When NiPtFe2Si4 (#38) is calculated with PBEsol, the net magnetization is 0.28 μ_B/atom.